Computed values

ordered ZrSe₁.₂₅S₀.₇₅ [Pm, no. 6]
functional: HSE06+D3(BJ)
mean atomic volume: 23 Å^3/atom